At the r2SCAN level, In3GaP4 (R-3m) (at 6 GPa) shows a lattice constant a of 3.744 Å, a lattice constant c of 36.76 Å, a density of 6.007 g/cm³, a mean distance to the nearest neighbour of 2.630 Å, a shortest distance from Ga to its first shell of neighbours of 2.552 Å and a longest distance from Ga to its first shell of neighbours of 2.552 Å.
According to r2SCAN+D3(BJ), C8H6I4 (P-1) (at 4.5 GPa) has a lattice constant a of 4.037 Å, a lattice constant b of 7.328 Å, a lattice constant c of 8.811 Å, a density of 4.101 g/cm³, a mean distance to the nearest neighbour of 1.383 Å and a shortest distance from H to its first shell of neighbours of 1.080 Å.
At the r2SCAN level, CsTlTcFCl₅ (Imm2) shows a lattice constant a of 7.011 Å, a lattice constant b of 7.263 Å, a lattice constant c of 9.657 Å, a density of 4.265 g/cm³ and a mean distance to the nearest neighbour of 2.505 Å.
At the HSE06+D3 level, O (oxygen) (Cmme) shows a lattice constant a of 2.994 Å, a lattice constant b of 7.988 Å, a lattice constant c of 4.252 Å, a density of 2.090 g/cm³ and a mean distance to the nearest neighbour of 1.207 Å. When O2 (solid) is measured, the density is 1.4 g/cm³.
At the r2SCAN level, ordered Mg₃PdAl₀.₅Ga₀.₅ (Pmm2) (+0.5% uniaxial deformation along [010]) shows a lattice constant a of 4.508 Å, a lattice constant b of 7.956 Å, a lattice constant c of 5.323 Å, a density of 3.961 g/cm³, a mean distance to the nearest neighbour of 2.603 Å and a shortest distance from Ga to its first shell of neighbours of 2.498 Å.
According to r2SCAN, Ca₂BiInS₅ (Cmc2₁) (6 GPa) has a lattice constant a of 3.873 Å, a lattice constant b of 16.73 Å, a lattice constant c of 11.94 Å, a density of 4.848 g/cm³ and a mean distance to the nearest neighbour of 2.606 Å.
At the r2SCAN level, YScN₂ (C2/m) (-3% uniaxial deformation along [010]) shows a lattice constant a of 5.807 Å, a lattice constant b of 9.718 Å, a lattice constant c of 5.790 Å, a density of 5.226 g/cm³, a mean distance to the nearest neighbour of 2.293 Å and a shortest distance from Y to its first shell of neighbours of 2.320 Å.
According to PBEsol, ordered In₀.₅Ga₀.₅As₀.₅Sb₀.₅ (Pmmm) has a lattice constant a of 4.280 Å, a lattice constant b of 4.456 Å, a lattice constant c of 4.714 Å, a density of 7.042 g/cm³ and a mean distance to the nearest neighbour of 3.089 Å.
At the PBEsol level, FeAl (Pm-3m) shows a lattice constant a of 2.846 Å, a density of 5.968 g/cm³, a mean distance to the nearest neighbour of 2.464 Å, a shortest distance from Al to its first shell of neighbours of 2.464 Å and a longest distance from Al to its first shell of neighbours of 2.464 Å. In the lab, it shows a = 2.9 Å (CsCl type) and a density of 5.56 g/cm³.
At the PBE+U level, LiGdSn (P6₃mc) shows a lattice constant a of 9.452 Å and a lattice constant c of 7.427 Å.
According to r2SCAN, ScSn2TaO6 (Fm-3m) has a lattice constant a of 8.116 Å, a density of 6.949 g/cm³ and a mean distance to the nearest neighbour of 2.168 Å.
According to r2SCAN, SnC (tin carbide) (P6₃mc) (-1.6% uniaxial deformation along [11-20]) has a lattice constant a of 3.567 Å, a lattice constant c of 11.69 Å, a density of 6.812 g/cm³, a mean distance to the nearest neighbour of 2.174 Å, a shortest distance from Sn to its first shell of neighbours of 2.173 Å and a longest distance from Sn to its first shell of neighbours of 2.190 Å.